DFT results

[PBE0-D3(BJ) on r2SCAN+rVV10 geometries] amorphous TiO2 network, reaction Ti-O + H2S → Ti-SH + H-O of one molecule with one Ti-O bond, one site selected for a low-lying transition state and product, d(Ti–O) = 2.08 Å, ∠Ti–O–Ti = 143°, attacked Ti with 5 O neighbors, leaving O with 2 Ti (remark: the same calculation in r2SCAN+rVV10 missed its lab check on reaction energies; a learned potential made the glass; other bonds change too; the search is unsure in glasses with a metal; the attacked bond doesn't fully break; includes a lasting rearrangement of the glass): E(product) − E(empty glass) − E(free molecule) = -0.25 eV
[HSE] beta-Si3N4 in P63/m, Mg on Si's site next to Si on N's site, on the N site with 3 Si neighbours at a mean 1.74 Å, net spin 1 μB at charge -2 and 0 μB at charge -3 (remark: the pair isn't bound at some charges; such energies were too low in their lab check): vertical emission energy for radiative capture of an electron by the defect in charge state -2 = 0.39 eV, vertical photoionisation energy for electron release from charge state -3 = 2.64 eV, vertical optical emission energy, defect to valence band, charge -3 before capture = 3.13 eV, vertical valence-band-to-defect transition energy, initial charge -2 = 5.38 eV
[LAK on r2SCAN geometries] underdense amorphous InGaZnO4 of density 5.53 g/cm³, O atom (bonded to 1 Ga and 3 Zn; 3.76 Å from the defect) at interstitial H (charge +1; as a hydroxyl; nearest metals Ga at 2.3 Å, Zn at 2.4 Å, Zn at 2.5 Å, Zn at 2.5 Å and Ga at 2.9 Å) (remark: such values missed their lab check; a learned potential made the glass): ¹⁷O quadrupole coupling C_Q (eQV_zz/h) = 2.33 MHz
[r2SCAN+rVV10] single Y adatom on the Al(111) surface (remark: this method missed its lab check on barriers): surface migration energy by the hopping mechanism, easiest direction = 0.149 eV